First-principles data

Lu6PtIn2 in P-62m by r²SCAN-L (remark: doubtful: it includes the strain energy of another functional's geometry) -> formation energy -0.5 eV per atom
Cu3SbSe4 in Pmm2 by r2SCAN -> density 5.705 g/cm³, mean distance to the nearest neighbour 2.415 Å; vs experimental value: Cu3SbSe4 (permingeatite, I-42m): density 5.82 g/cm³ (calculated from X-ray cell)
monoclinic Ga₃Co₆Fe in P2₁/m, under uniaxial strain of -1.5% in the [100] direction by PBEsol -> density of states within about 0.4 eV of the Fermi level 0.861 states/eV per atom, spin polarisation near the Fermi level -42.37 %, largest spin moment on one atom 2.763 μB, energy relative to the unstrained cell 1.922 meV/atom, uniaxial stress, positive in tension -3.291 GPa
rhombohedral cadmium sulfide (CdS) in R3m, under uniaxial strain of +3% in the [11̄00] direction by Stillinger-Weber (force field) -> energy relative to the unstrained cell 7.052 meV/atom, uniaxial stress, positive in tension 3.027 GPa
Zr2CoNiSi2 in C2/m by PET-OMat-S (machine-learned potential) -> lowest optical phonon at the zone centre (negative if imaginary) 154.7 cm⁻¹
rhombohedral Lu₃La₅Sb₈ in R3̄m by PBEsol -> volume 31 Å³ per atom
rhombohedral sodium zinc fluoride (NaZnF₃) in R3c by PBEsol -> elastic constant C33 94.21 GPa, elastic constant C44 32.76 GPa, Poisson's ratio (Hill average) 0.333, longitudinal speed of sound in a polycrystal 5.436 km/s, transverse speed of sound in a polycrystal 2.719 km/s, elastic Debye temperature 396.1 K
rhombohedral Tl₂Ni₃Se₂ in R3̄m by PET-OMat-S (machine-learned potential) -> bulk modulus 52 GPa